Simulation summary

When PrO(NO₃) (Pcca) is calculated with r2SCAN+D4 (remark: 4f levels left out), the computed band gap is 3.31 eV.

When Rh2Be2Zn (P4/mbm) is calculated with DFT (r2SCAN), the shear modulus is 97 GPa and the Young's modulus is 250 GPa.

We ran r2SCAN+rVV10 on the (111) facet of C15 LaAl₂ and found that its work function is 2.76 eV.

When Ba₂₄Hf₅VO₃₆ (P1̄) is calculated with DFT (r2SCAN), the volume is 18.1 Å³/atom.

We ran DFT (r2SCAN) on the (111) surface of Sc2Ir5GeB2 (P4/mbm) and found that its surface energy is 2.19 J/m2.

We ran DFT (r2SCAN) on BaSBr (P2₁/c) and found that its density is 4.12 g/cm³, its energy above competing phases is 94 meV/atom and its cohesive energy is 4.12 eV/atom.

When Gd3Ir2In4 (P-6) is calculated with DFT (r2SCAN), the computed band gap is 0.00 eV.

When the (114) facet of Ag₃BiSe₄ (I4̄2m) is calculated with r2SCAN+rVV10 (remark: perhaps lowered by a distortion), the surface energy is 0.34 J/m2.

When CsBi2CuS4 (Cmc21) is calculated with r2SCAN+rVV10, the net moment is 0.00 μB/atom.

We ran DFT (r2SCAN) on Y17CoZr6O36 (P1) and found that its density is 5.19 g/cm³, its energy above competing phases is 125 meV/atom and its cohesive energy is 7.15 eV/atom.

We ran DFT (r2SCAN) on ZrOsAl (Amm2) and found that its volume is 16.9 Å³/atom.

When Cd₃Te₂S (P3m1) is calculated with DD-r2SCANH with spin-orbit coupling, the computed band gap is 1.00 eV.

We ran r2SCAN+rVV10 on the (001) facet of Ag₂HgSnTe₂Se₂ (P1) and found that its surface energy is 0.39 J/m2.

When the (112) surface of LiNi4Zn3 (Pmmm) is calculated with RPBE (remark: relaxed again to an a axis 15% longer than its try's), the adsorption energy of H by RPBE is -0.67 eV.

We ran HSEsol on PbMg₁₂Cd₃Te₁₆ (I4̄3m) and found that its computed band gap is 2.20 eV.

We ran r2SCAN+rVV10, with faces that a learned potential relaxed and DFT didn't on ScGa₂ (Cmmm) and found that its formation energy of a 5 nm particle, from slabs that a learned potential relaxed and DFT didn't is -0.402 eV per atom.

When V₁₂RhGe₃ (Pmmm) is calculated with DFT (r2SCAN), the bulk modulus is 206 GPa.

We ran DFT (r2SCAN) on Y₂MoO₆ (P2₁2₁2₁) (element: O) and found that its energy of a vacancy of O in a face is 4.25 eV.

When Sn₈Ge₁₅VO₄₈ (P1) is calculated with DFT (r2SCAN), the energy of formation is -1.79 eV/atom.

When Sc₅Zr₃N₈ (R3̄m) is calculated with DFT (PBEsol), the computed band gap is 0.00 eV.

We ran DFT (r2SCAN) on Y₈CrNi₈Bi₇ (F4̄3m) and found that its shear modulus is 44 GPa and its Young's modulus is 113 GPa.

We ran DFT (r2SCAN) on the (010) facet of K₂MnP₂ (Ibam) and found that its adsorption energy of whole N2 in r2SCAN is -0.11 eV.

We ran the study of adsorption in HSE06 (starting from r2SCAN's structures) on the (010) facet of FeVMoO₇ (P1̄) and found that its adsorption energy of H2O by HSE06 is -0.54 eV, its adsorption energy of NH3 by HSE06 is -0.86 eV and its adsorption energy of H2O less that of NH3 by HSE06 is 0.32 eV.

When interstitial Br in Hf5ZrC4 (C2/m) is calculated with DFT (r2SCAN), the binding energy of one added Br atom is -0.47 eV, the volume that one added Br atom takes up is 17.4 Å³ and the change of the cell's net moment with one Br atom added is 0.71 μB.